Ba1 Br1 H5 O3 [P4/nmm], S-on-Br substitution (SBr), 1/4 substitution by DD-RSH-CAM => calculated energy gap between occupied and unoccupied states 3.788 eV, cell spin magnetic moment 1 μB, maximum site-projected spin moment 0.880 μB
Ba1 La2 O6 Ru1 [R3̄] by DFT (PBEsol) => calculated energy gap between occupied and unoccupied states 0.161 eV
stannite-type Cu₂ZnGeS₄, Ni-on-Cu substitution (NiCu), 1/10 substitution by hybrid DFT (HSE06) => calculated energy gap between occupied and unoccupied states 1.448 eV, cell spin magnetic moment 1 μB, maximum site-projected spin moment 0.911 μB
O1-NiO2 [P-3m1], Cu substituting for Ni, 1 in 9 by B3PW91 => calculated energy gap between occupied and unoccupied states 0.000 eV, cell spin magnetic moment 1 μB, maximum site-projected spin moment 0.607 μB